1. Cl at the (11-22)[1-100] symmetric tilt grain boundary in hcp Ru, one solute atom per 0.95 nm²: DFT-r2SCAN (remark: this method missed its lab check) solute binding energy at the most stable site relative to a substitutional site in bulk Ru, negative if bound -0.90 eV